Simulation summary

CrNi₂K₂Se₄ (space group C2/m); r2SCAN meta-GGA; Vzz at the K nucleus -1.64 ×10²¹ V/m²; ηQ(K) 0.27; size of the K NMR quadrupolar coupling CQ 2.39 MHz; highest K NQR frequency 1.21 MHz; Vzz at the Ni nucleus 3.41 ×10²¹ V/m²; ηQ(Ni) 0.73
Ga₃ZnBa₃ (space group C2/m); r2SCAN meta-GGA; Vzz at the Zn nucleus -3.25 ×10²¹ V/m²; ηQ(Zn) 0.66; size of the Zn NMR quadrupolar coupling CQ 9.59 MHz; highest Zn NQR frequency 2.69 MHz